Simulation summary

crystal & space group & case & functional & remark & result & experimental value \\
\hline
Au2P3 & C2/m & Te substituting for P (4-fold site), 5.56% Te & DFT (PBEsol) & - & a-axis length 5.851 Å; b 14.63 Å; unit-cell parameter c 4.731 Å; mean distance between the dopant and its 4 nearest neighbours 2.600 Å; ΔV_atom/V_atom 3.178 % & - \\
orthorhombic LaScO3 & Pnma & (100) surface, 8.6 Å film & DFT (PBEsol) & - & E_vac − E_VBM 5.72 eV & - \\
CsTlI3 & Pm-3m, cubic & - & MACE-MPA-0 (machine-learned potential) & - & formation energy from the elements -1.02 eV/atom & - \\
Ga2AlAs2Sb & Pmn21 & (100) surface, 6.2 Å film & vdW-DF-C09 & doubtful: the gap is so narrow that the bands may be crossed or inverted & theoretical band gap 0.12 eV & - \\
NaCuSe & P4/nmm, tetragonal & Pb substituting for Cu, 1 of 8 replaced & DFT (PBE) & - & theoretical width of the largest electronic gap close to E_F 0.396 eV; theoretical E_gap (HOMO-LUMO) 0.000 eV & - \\
GaP & R-3m & (0001) surface, 12.9 Å film & DFT-LDA & - & WF 4.47 eV & GaP (F-43m): work function 4.7 eV \\
SiO2 & Cc, monoclinic & (0 1 0) facet, film thickness 8.8 Å & DFT (PBE) & - & E_vac − E_VBM 6.62 eV & SiO2 (amorphous): ionisation energy 9.4 eV \\
NiO & Fm-3m, cubic & (0 0 1) facet, film thickness 10.2 Å & DFT (PBE) & doubtful & density of states N(E) averaged over approximately E_F ± 0.2 eV 1.019 states/eV per atom & - \\
Al2SeS & - & 2D sheet & DFT (PBE) & - & E_vac − E_VBM 5.97 eV & - \\
Mg2ZnO3 & P-6m2, hexagonal & Cu substituting for Mg (site 2 of 3), Cu doping level: 25% & HSE06 hybrid DFT & doubtful & theoretical width of the largest electronic gap close to E_F 1.631 eV & - \\
TiTaRuCo & P4mm, tetragonal & (1 1 0) facet, film thickness 8.6 Å & DFT (PBEsol) & - & density of states N(E) averaged over approximately E_F ± 0.2 eV 0.840 states/eV per atom; spin polarization around the Fermi energy 19.05 %; maximum local spin moment 0.989 μ_B & - \\
InAl2P2As & P3m1, trigonal & Se substituting for As, 1 of 9 replaced & DFT (PBE) & doubtful: it includes the strain energy of another functional's geometry & ΔE_sub 0.32 eV & - \\
Hf2TiCN2 & Imm2, orthorhombic & (0 1 0) facet, film thickness 6.8 Å & PBE+rVV10L & - & WF 2.87 eV & - \\
pyrite-type RhTe2 & - & (0 0 1) facet, film thickness 12.9 Å & rVV10 & - & WF 4.63 eV & - \\
Ta2NbVO10 & Pm & N substituting for O (site 9 of 10), 10% N & DFT (PBE) & doubtful: the moment doesn't fit the electron count, so bands are partly filled on this k-mesh & total magnetic moment per cell 0.696 μ_B; maximum local spin moment 0.594 μ_B & - \\
LuInO3 & R-3, rhombohedral & - & SevenNet-l3i5 (machine-learned potential) & - & cell volume per atom 13.4 Å³/atom & - \\
PtCoO2 & R-3m, rhombohedral & (11-20) facet, film thickness 4.2 Å & PBE+U & - & WF 4.67 eV & - \\
YOI & P4/nmm, tetragonal & 2D sheet, thickness of 3 layers & DFT-LDA & - & cleaving energy 0.18 J/m^2 & - \\
GeSiO4 & P-42_1m, tetragonal & (1 0 0) facet, film thickness 6.5 Å & DFT (PBEsol) & - & average nearest-neighbor distance 1.772 Å; film thickness measured between the outermost atomic centers 6.242 Å; shortest interatomic contact 1.710 Å & - \\
SrCd3F8 & Pm-3m, cubic & - & DFT (PBEsol) & - & mass density 5.789 g/cm^3; average nearest-neighbor distance 2.364 Å; a-axis length 5.490 Å; mean separation ⟨d⟩ between cadmium and its 8 closest neighbors 2.357 Å; mean separation ⟨d⟩ between strontium and its 8 closest neighbors 2.440 Å & - \\
AgCuAu2Sn2 & Immm, orthorhombic & (1 0 0) facet, film thickness 8.1 Å & PW91 & - & WF 4.23 eV & - \\
Mg2CdZnO4 & P3m1 & (11-20) surface, 4.9 Å film & PBE0@PBE & - & E_vac − E_CBM 3.07 eV & - \\
InGa3P4 & P3m1 & (11-20) surface, 7.9 Å film & DFT (PBE) & - & surface formation energy 0.55 J/m^2 & - \\
Al2PAs & R3m, rhombohedral & (11-20) facet, film thickness 9.9 Å & HSEsol & - & theoretical lowest direct band-gap energy E_dir 1.815 eV & - \\